Calculated properties

compound	system	functional	remark	result
low-density a-InGaZnO$_4$ (ρ = 5.53 g/cm³)	O atom (neighbours Ga at 1.83 Å (which has 4 O), Zn at 1.93 Å (4 O), Zn at 1.95 Å (4 O); H at 2.14 Å; 2.14 Å from the defect) at interstitial H (charge 0; as H on metal; nearest metals Zn at 1.8 Å, In at 2.4 Å, Zn at 2.5 Å, In at 2.9 Å and Ga at 3.2 Å)	LAK on r2SCAN geometries	a learned potential made the glass; this form is never the stable one in HSE06	s-like net spin within the atom's PAW radius 0.010 electrons; n$_p$↑ − n$_p$↓ within the atomic PAW sphere 0.182 electrons
Ga$_2$O$_3$ in the amorphous phase	Ga atom (neighbours O at 1.85, 1.88, 1.91, 1.95 and 2.03 Å; nearest metal Ga at 2.85 Å; 5.25 Å from the defect) at an O vacancy holding one H (charge 0; as H on metal; the missing O was bonded to 3 Ga; nearest metals Ga at 1.8 Å, Ga at 2.2 Å, Ga at 2.2 Å, Ga at 3.0 Å and Ga at 3.2 Å)	HSE06 on r2SCAN geometries	a learned potential made the glass; this form is never the stable one in HSE06	s-like net spin within the atom's PAW radius 0.003 electrons; n$_p$↑ − n$_p$↓ within the atomic PAW sphere 0.002 electrons; on-site d spin population (PAW sphere) 0.001 electrons
amorphous InGaZnO_x (In/Ga/Zn molar ratio 1/2/1)	O atom (neighbours Ga at 1.85 Å (which has 3 O), In at 2.16 Å (4 O), In at 2.22 Å (5 O); 3.43 Å from the defect) at an O vacancy (charge +1; the missing O was bonded to 2 Ga and 1 Zn; nearest metals Zn at 1.8 Å, Ga at 1.8 Å, Ga at 2.9 Å, Ga at 3.2 Å and Ga at 3.2 Å)	DFT-r2SCAN	a learned potential made the glass; this form is never the stable one in HSE06	s-like net spin within the atom's PAW radius 0.004 electrons; n$_p$↑ − n$_p$↓ within the atomic PAW sphere 0.055 electrons
amorphous indium gallium oxide with an atomic In:Ga ratio of 1:2	O atom (neighbours Ga at 1.91 Å (which has 4 O), Ga at 1.91 Å (4 O), Ga at 1.94 Å (5 O); 2.4 Å from the defect) at an O vacancy holding two H (charge +1; as two H on metals; the missing O was bonded to 1 In and 2 Ga; nearest metals Ga at 1.8 Å, In at 2.4 Å, In at 3.1 Å, Ga at 3.3 Å and Ga at 3.4 Å)	HSE06 on r2SCAN geometries	a learned potential made the glass; this form is never the stable one in HSE06	s-like net spin within the atom's PAW radius 0.003 electrons; n$_p$↑ − n$_p$↓ within the atomic PAW sphere 0.026 electrons
amorphous indium gallium oxide with an atomic In:Ga ratio of 1:1	O atom (neighbours Ga at 1.81 Å (which has 3 O), Ga at 1.96 Å (5 O), In at 2.19 Å (5 O); 3.11 Å from the defect) at an O vacancy (charge +1; the missing O was bonded to 1 In and 2 Ga; nearest metals Ga at 1.8 Å, Ga at 1.9 Å, In at 2.3 Å, In at 3.5 Å and Ga at 3.6 Å)	HSE06 on r2SCAN geometries	a learned potential made the glass; this form is never the stable one in HSE06	s-like net spin within the atom's PAW radius 0.004 electrons; n$_p$↑ − n$_p$↓ within the atomic PAW sphere 0.045 electrons
amorphous gallium zinc oxide with an atomic Ga:Zn ratio of 1:2	O atom (neighbours Ga at 1.86 Å (which has 3 O), Zn at 1.94 Å (4 O), Zn at 1.95 Å (4 O); 3.47 Å from the defect) at an O vacancy holding one H (charge 0; as H on metal; the missing O was bonded to 1 Ga and 2 Zn; nearest metals Zn at 1.4 Å, Zn at 2.0 Å, Ga at 2.6 Å, Ga at 3.2 Å and Zn at 3.5 Å)	LAK on r2SCAN geometries	a learned potential made the glass; this form is never the stable one in HSE06	s-like net spin within the atom's PAW radius 0.006 electrons; n$_p$↑ − n$_p$↓ within the atomic PAW sphere 0.079 electrons
amorphous InGaZnO_x (In/Ga/Zn molar ratio 1/3/2)	In atom (neighbours O at 2.03, 2.16, 2.28 and 2.40 Å; nearest metal Ga at 3.04 Å; 1.73 Å from the defect) with the most spin in its sphere at an O vacancy holding one H (charge 0; as H on metal; the missing O was bonded to 2 In and 1 Ga; nearest metals In at 1.7 Å, In at 2.0 Å, Ga at 2.2 Å, Zn at 3.4 Å and Zn at 3.5 Å)	DFT-r2SCAN	a learned potential made the glass; this form is never the stable one in HSE06	s-like net spin within the atom's PAW radius 0.147 electrons; n$_p$↑ − n$_p$↓ within the atomic PAW sphere 0.088 electrons; on-site d spin population (PAW sphere) 0.002 electrons
amorphous indium zinc oxide with an atomic In:Zn ratio of 2:1	O atom (neighbours In at 2.12 Å (which has 6 O), In at 2.14 Å (3 O), Zn at 2.15 Å (4 O), In at 2.20 Å (5 O); 2.47 Å from the defect) at an O vacancy holding one H (charge 0; as H on metal; the missing O was bonded to 3 In; nearest metals In at 2.0 Å, In at 2.0 Å, In at 2.7 Å, In at 3.4 Å and In at 3.5 Å)	LAK on r2SCAN geometries	a learned potential made the glass; it may ionize in a larger cell; this form is never the stable one in HSE06	s-like net spin within the atom's PAW radius 0.003 electrons; n$_p$↑ − n$_p$↓ within the atomic PAW sphere 0.042 electrons
amorphous InGaZnO_x (In/Ga/Zn molar ratio 1/4/1)	O atom (neighbours Ga at 1.87 Å (which has 4 O), Ga at 1.87 Å (4 O), Ga at 2.00 Å (4 O); 4.96 Å from the defect) at an O vacancy holding one H (charge 0; as H on metal; the missing O was bonded to 1 In, 2 Ga and 1 Zn; nearest metals Ga at 1.8 Å, Zn at 2.1 Å, In at 2.3 Å, Ga at 2.5 Å and Ga at 3.5 Å)	DFT-r2SCAN	a learned potential made the glass; it may ionize in a larger cell; this form is never the stable one in HSE06	s-like net spin within the atom's PAW radius 0.014 electrons; n$_p$↑ − n$_p$↓ within the atomic PAW sphere 0.033 electrons
amorphous gallium zinc oxide with an atomic Ga:Zn ratio of 1:5	O atom (neighbours Zn at 1.94 Å (which has 3 O), Zn at 1.96 Å (4 O), Zn at 1.97 Å (4 O), Zn at 2.06 Å (4 O); 3.21 Å from the defect) at an O vacancy (charge +1; the missing O was bonded to 4 Zn; nearest metals Zn at 1.8 Å, Zn at 2.0 Å, Zn at 2.2 Å, Zn at 2.7 Å and Zn at 3.6 Å)	LAK on r2SCAN geometries	a learned potential made the glass; this form is never the stable one in HSE06	s-like net spin within the atom's PAW radius 0.004 electrons; n$_p$↑ − n$_p$↓ within the atomic PAW sphere 0.047 electrons
amorphous InGaZnO_x (In/Ga/Zn molar ratio 5/1/6)	O atom (neighbours Zn at 2.12 Å (which has 5 O), In at 2.13 Å (4 O), In at 2.15 Å (4 O); 2.11 Å from the defect) at an O vacancy (charge +1; the missing O was bonded to 2 In and 2 Zn; nearest metals Zn at 2.0 Å, In at 2.0 Å, In at 2.1 Å, Zn at 2.2 Å and Zn at 3.1 Å)	HSE06 on r2SCAN geometries	a learned potential made the glass; it may ionize in a larger cell; this form is never the stable one in HSE06	s-like net spin within the atom's PAW radius 0.007 electrons; n$_p$↑ − n$_p$↓ within the atomic PAW sphere 0.071 electrons
amorphous InGaZnO_x (In/Ga/Zn molar ratio 2/1/1)	O atom (neighbours Ga at 1.91 Å (which has 4 O), Zn at 1.99 Å (4 O), Zn at 2.09 Å (4 O), In at 2.24 Å (5 O); 2.89 Å from the defect) at an O vacancy (charge +1; the missing O was bonded to 2 In and 2 Zn; nearest metals Zn at 2.2 Å, In at 2.2 Å, In at 2.3 Å, Zn at 2.5 Å and Zn at 3.5 Å)	HSE06 on r2SCAN geometries	a learned potential made the glass; it may ionize in a larger cell; this form is never the stable one in HSE06	s-like net spin within the atom's PAW radius 0.007 electrons; n$_p$↑ − n$_p$↓ within the atomic PAW sphere 0.031 electrons